Simulation summary

Pb<sub>2</sub>BiTaO<sub>6</sub> (space group No. 148) was studied in r2SCAN meta-GGA, where its VB1–VB2 splitting equals 0.44 eV.

scheelite-type zirconium orthogermanate was studied in r2SCAN meta-GGA, where its VB1–VB2 splitting equals 0.00 eV.

C<sub>8</sub>H<sub>5</sub>N<sub>5</sub> (space group No. 2) was studied in r²SCAN+rVV10, where its VB1–VB2 splitting equals 0.13 eV.

CsAg<sub>2</sub>PS<sub>4</sub> (space group No. 23) was studied in r²SCAN+rVV10, where its VB1–VB2 splitting equals 0.87 eV.

calcium hafnium sulfide (space group No. 62) was studied in r2SCAN meta-GGA, where its VB1–VB2 splitting equals 0.05 eV.

M-fergusonite dysprosium orthotantalate was studied in r2SCAN meta-GGA, where its VB1–VB2 splitting equals 0.19 eV.

Within r²SCAN+rVV10, lutetium trichloride (space group No. 148) is found to have a VB1–VB2 splitting of 0.13 eV.

Within r²SCAN+rVV10, Rb<sub>2</sub>Na<sub>2</sub>P<sub>2</sub>Se<sub>6</sub> (space group No. 12) is found to have a VB1–VB2 splitting of 0.26 eV.

C<sub>10</sub>H<sub>5</sub>ClO<sub>3</sub> (space group No. 2) was studied in r²SCAN+rVV10, where its VB1–VB2 splitting equals 0.25 eV.

Within r2SCAN meta-GGA, KSbO(OH)4 (space group P-1) is found to have a VB1–VB2 splitting of 0.11 eV.

ErMgInS<sub>4</sub> (space group No. 74) was studied in r2SCAN meta-GGA, where its VB1–VB2 splitting equals 0.00 eV.

Within r2SCAN meta-GGA, TlPdInF<sub>6</sub> (space group No. 5) is found to have a VB1–VB2 splitting of 0.46 eV.

C15H18O2 (space group P-1) was studied in r²SCAN+rVV10, where its VB1–VB2 splitting equals 0.00 eV.

Within r²SCAN+rVV10, K<sub>2</sub>CdZr<sub>3</sub>S<sub>8</sub> (space group No. 160) is found to have a VB1–VB2 splitting of 0.48 eV.

NaLiTiS<sub>3</sub> (space group No. 11) was studied in r2SCAN meta-GGA, where its VB1–VB2 splitting equals 0.21 eV.

Ag2CdSnTe3S (space group Cm) was studied in r²SCAN+rVV10, where its VB1–VB2 splitting equals 0.12 eV.